{"compound": "InMnCl6", "space_group": "C2, monoclinic", "method": "r2SCAN+U+rVV10", "Vzz at the Mn nucleus [×10²¹ V/m²]": 5.21, "manganese electric field gradient (EFG) asymmetry parameter": 0.01, "magnitude of e²qQ/h at the Mn site [MHz]": 41.6, "highest nuclear quadrupole resonance frequency of manganese [MHz]": 12.5, "Vzz at the In nucleus [×10²¹ V/m²]": -3.94, "indium electric field gradient (EFG) asymmetry parameter": 0.46}
{"compound": "C12H14CoN4O6S2", "space_group": "P21/c, monoclinic", "method": "r2SCAN+rVV10", "Vzz at the Co nucleus [×10²¹ V/m²]": -15.9, "cobalt electric field gradient (EFG) asymmetry parameter": 0.25, "magnitude of e²qQ/h at the Co site [MHz]": 162, "highest nuclear quadrupole resonance frequency of cobalt [MHz]": 34.5, "Vzz at the S nucleus [×10²¹ V/m²]": 21.6, "sulfur electric field gradient (EFG) asymmetry parameter": 0.15}
{"compound": "Ag7As", "space_group": "Fm-3m, cubic", "method": "r²SCAN", "Vzz at the As nucleus [×10²¹ V/m²]": 0.00}
{"compound": "SnBiSe2I", "space_group": "P21/m, monoclinic", "method": "r2SCAN+rVV10", "Vzz at the I nucleus [×10²¹ V/m²]": -30.6, "iodine electric field gradient (EFG) asymmetry parameter": 0.66, "magnitude of e²qQ/h at the I site [MHz]": 509, "highest nuclear quadrupole resonance frequency of iodine [MHz]": 142}